Calculated properties

Crystal	Symmetry	Case	Method	Result	measured
KCu$_{3}$O$_{4}$	Pm$\bar{3}$n, cubic	-	r2SCAN+U+rVV10	ρ$_{calc}$ 5.60 g cm⁻³; formation energy with respect to competing phases 272 meV/atom; density of states at the Fermi energy 0.16 per eV per atom	-
Li2HgGeTe4	I-42m	-	r2SCAN+rVV10	ρ$_{calc}$ 5.43 g cm⁻³; formation energy with respect to competing phases 18 meV/atom; cohesive energy 2.75 eV per atom	-
chalcostibite CuSbS$_{2}$	Pnma, orthorhombic	-	r2SCAN+rVV10	ρ$_{calc}$ 5.04 g cm⁻³; formation energy with respect to competing phases 2 meV/atom; cohesive energy 3.58 eV per atom	density = 4.95 g/cm³ (chalcostibite, natural mineral)
NaZr$_{2}$N$_{3}$	P$\bar{3}$m1, trigonal	-	r2SCAN	ρ$_{calc}$ 5.30 g cm⁻³; formation energy with respect to competing phases -117 meV/atom; cohesive energy 6.07 eV per atom	-
Co$_{9}$Ga$_{8}$Sb$_{2}$	C2/m, monoclinic	-	r2SCAN	ρ$_{calc}$ 8.53 g cm⁻³; formation energy with respect to competing phases 52 meV/atom; cohesive energy 3.83 eV per atom; density of states at the Fermi energy 0.37 per eV per atom	-
Pd$_{2}$Cu$_{5}$Hg$_{2}$	Cmmm, orthorhombic	-	r2SCAN	ρ$_{calc}$ 11.77 g cm⁻³; formation energy with respect to competing phases 51 meV/atom; cohesive energy 3.23 eV per atom; density of states at the Fermi energy 0.30 per eV per atom	-
La$_{4}$YON$_{4}$	C2/m, monoclinic	-	r2SCAN+rVV10	ρ$_{calc}$ 6.87 g cm⁻³; formation energy with respect to competing phases 20 meV/atom; cohesive energy 6.35 eV per atom; density of states at the Fermi energy 0.18 per eV per atom	-
Cu$_{3}$Ag	P4/nmm, tetragonal	-	r2SCAN	ρ$_{calc}$ 9.59 g cm⁻³; formation energy with respect to competing phases 57 meV/atom; cohesive energy 3.58 eV per atom; density of states at the Fermi energy 0.29 per eV per atom	-
InGaS$_{3}$	Cmc2$_{1}$, orthorhombic	-	r2SCAN+rVV10	ρ$_{calc}$ 4.18 g cm⁻³; formation energy with respect to competing phases -9 meV/atom; cohesive energy 3.78 eV per atom	-
ScHf$_{3}$Zr$_{2}$C$_{4}$N$_{2}$	Pmma, orthorhombic	-	r2SCAN	ρ$_{calc}$ 9.35 g cm⁻³; cohesive energy 7.53 eV per atom; density of states at the Fermi energy 0.14 per eV per atom	-
KZr$_{16}$Ge$_{16}$Sb$_{8}$Te$_{8}$	Cmmm, orthorhombic	spin polarisation off	r2SCAN+rVV10	ρ$_{calc}$ 6.59 g cm⁻³; cohesive energy 4.97 eV per atom; density of states at the Fermi energy 0.229 per eV per atom	-
Bi$_{2}$Mo$_{3}$O$_{12}$	Pbcn, orthorhombic	spin polarisation off	r2SCAN	ρ$_{calc}$ 4.02 g cm⁻³; cohesive energy 5.15 eV per atom	Bi2Mo3O12 (α, P21/c): density = 6.197 g/cm³ (X-ray density)
Rh$_{2}$BiSb	Pmn2$_{1}$, orthorhombic	-	r2SCAN+rVV10	ρ$_{calc}$ 11.53 g cm⁻³; formation energy with respect to competing phases 8 meV/atom; cohesive energy 4.61 eV per atom; density of states at the Fermi energy 0.37 per eV per atom	-
monoclinic MoTbSr2O6	C2/m	-	r2SCAN+U	ρ$_{calc}$ 6.21 g cm⁻³; formation energy with respect to competing phases 7 meV/atom	-
Mg$_{8}$Hg$_{6}$AlRuTe$_{16}$	Cm, monoclinic	-	r2SCAN+rVV10	ρ$_{calc}$ 5.56 g cm⁻³; formation energy with respect to competing phases 103 meV/atom; cohesive energy 2.71 eV per atom	-
RbK2Y3Pt12	P-3m1	-	r2SCAN	ρ$_{calc}$ 13.15 g cm⁻³; formation energy with respect to competing phases 25 meV/atom; cohesive energy 5.36 eV per atom; density of states at the Fermi energy 0.60 per eV per atom	-
GdAgGe$_{28}$Te$_{6}$Se$_{24}$	Pm, monoclinic	-	r2SCAN	ρ$_{calc}$ 5.42 g cm⁻³; formation energy with respect to competing phases 81 meV/atom; cohesive energy 3.36 eV per atom	-
Ag11V12O36	C2	-	r2SCAN+U	ρ$_{calc}$ 4.60 g cm⁻³; formation energy with respect to competing phases 15 meV/atom; density of states at the Fermi energy 0.14 per eV per atom	-
ordered W$_{0.25}$Mo$_{0.75}$N	P6$_{3}$mc, hexagonal	-	PBEsol	ρ$_{calc}$ 11.11 g cm⁻³; formation energy with respect to competing phases 36 meV/atom; density of states at the Fermi energy 0.38 per eV per atom	-
AgAl(CO$_{3}$)(OH)$_{2}$	Imma, orthorhombic	-	r2SCAN+rVV10	ρ$_{calc}$ 3.85 g cm⁻³; formation energy with respect to competing phases 7 meV/atom; cohesive energy 5.01 eV per atom	-
RbSr$_{2}$La$_{2}$BiCu$_{3}$O$_{10}$	P$\bar{1}$, triclinic	-	r2SCAN	ρ$_{calc}$ 6.33 g cm⁻³; formation energy with respect to competing phases 27 meV/atom; cohesive energy 5.03 eV per atom	-
LiSr$_{2}$Mg$_{2}$ScN$_{4}$	P2$_{1}$, monoclinic	-	r2SCAN	ρ$_{calc}$ 3.80 g cm⁻³; formation energy with respect to competing phases 41 meV/atom; cohesive energy 4.19 eV per atom	-
olivine MgNiSiO$_{4}$	-	-	r2SCAN+U	ρ$_{calc}$ 4.04 g cm⁻³; formation energy with respect to competing phases -13 meV/atom	-
CsGa2RuO6	Cmcm	-	r2SCAN+rVV10	ρ$_{calc}$ 4.83 g cm⁻³; formation energy with respect to competing phases 64 meV/atom; cohesive energy 4.79 eV per atom	-